We ran transition-state theory on r²SCAN+rVV10 (no better than guessing on published processes) on the initial uptake of MoO2Cl2 after the inhibitor (dimethylamino)trimethylsilane (100 Pa; a full layer wherever it stays) on Cl/Si(100)-(2×1) (1 Cl per dimer atom) vs a-HfO2 (OH density 6.7 nm⁻²) (precursor at 10 Pa) (remark: this method missed its lab check on sticking probabilities; first steps on ideal surfaces, not a film's selectivity; one patch of a glass that a learned potential made; the limits are for a further step that takes 1 s or no time; this approach missed its lab check on selectivity) and found that its lower bound for the base-10 logarithm of the ratio of uptake rates on Cl-passivated Si versus HfO2 at 250 °C is -12.1 and its upper bound on log10 of the ratio of the uptake rate on Cl-terminated Si to that on HfO2 at 250 °C is -5.6.